Simulation summary

Calculations on the etch step (*Si)(*SiH)2Si• + XeF2(g) → (*Si)(*SiH)2SiF + XeF(g) (the dangling bond taking F from XeF2) on hydrogen-terminated silicon (110) with one Si-H bond per top-layer atom (cell area 1.25 nm²) with r2SCAN+rVV10 (remark: not checked against measurements) yield a reactant adsorption energy (negative if bound) of -0.30 eV.

Calculations on the etch step (*O)3SiF + CF4(g) → (*O)2SiF2 + *OCF3 (CF4 breaking the Si-O back bond) on amorphous SiO2 with 4.1 OH per nm² (at the Si that starts bonded to F at 1.58, O at 1.60, O at 1.61 and O at 1.63 Å, whose 1.63 Å bond breaks, 1.45 nm² cell) with HSE06-D3(BJ)//r2SCAN+rVV10 with a CCSD(T) cluster correction (remark: not checked against measurements; one patch of a glass that a learned potential made; one site of one small amorphous model; the reference surface relaxed to a lower form; the surface is metastable, as it has a lower form) yield a reactant adsorption energy (negative if bound) of -0.26 eV and a ΔE_rxn from isolated reactants to product of -1.39 eV.